Computed values

compound & symmetry & case & functional & remark & distance from Co to its nearest atom (at the core, charge -1) [Å] & Löwdin charge of Co (at the core, charge -1) [e] & Hirshfeld moment of Co (at the core, charge -1) [μB] & distance of its best site from the core's centre (charge -1) [Å] & excess Voronoi volume of its best site in the clean core (charge -1) [%] \\
\hline
C & Fd$\bar{3}$m & Co dopant at an C lattice site, 1/2⟨110⟩{001} Lomer edge dislocation,, Burgers vector 1/2⟨110⟩, line along ⟨110⟩, glide plane (001), core structure: 5/7 ring, one defect per 10.1 Å of line & DFT (r2SCAN) & the crystal between the cell's cores is strongly sheared & 1.82 & 0.93 & 1.42 & 1.4 & 29.4 \\